Calculated properties

CaZnO$_{2}$ in Pnma, #62, T = 300 K
functional: r2SCAN
lattice thermal conductivity (a): 2.7 W/(m K)
lattice thermal conductivity (b): 5.1 W/(m K)
lattice thermal conductivity (c): 2.9 W/(m K)